DFT results

At the r2SCAN+rVV10 level, a surface Mo atom (bonded to 10 Mo, and to Cl and Mo of the adsorbate; 0.1 Å above the adsorbate-free surface's top heavy atom; one of 2 alike) beside the adsorbed product of the step MoOCl4 → MoOCl3* + Cl* on pristine Mo(110) (coverage 0.89 × 10¹⁴ cm⁻²) (remark: the product may have lower forms) shows a shortest bond length Mo-Mo of 2.62 Å, a longest bond length Mo-Mo of 3.27 Å, a bond length Mo-Cl (to the adsorbate) of 2.58 Å and a bond length Mo-Mo (to the adsorbate) of 2.67 Å.